| Formula | Space group | System | Method | Nearest-neighbor Au-Ge distance (charge state +1) [angstrom] |
|---|---|---|---|---|
| alpha-GeTe | R3m | point defect Au_i | r2SCAN+rVV10 | 2.51 |
| Ge-I | - | point defect Au_i | DD-RSH-CAM | 2.52 |